DFT results

Rb$_{3}$K$_{3}$Hg$_{3}$Te$_{2}$Se in Imm2; r2SCAN+D4 (remark: doubtful: it includes the strain energy of another functional's geometry); E$_{mix}$ (ref. RbKHgTe and RbKHgSe, both F$\bar{4}$3m) -1.032 meV atom⁻¹
Rb$_{3}$K$_{3}$Hg$_{3}$TeSe$_{2}$ in Imm2; PBEsol+D3 (remark: doubtful: it includes the strain energy of another functional's geometry); E$_{mix}$ (ref. RbKHgTe and RbKHgSe, both F$\bar{4}$3m) -1.652 meV atom⁻¹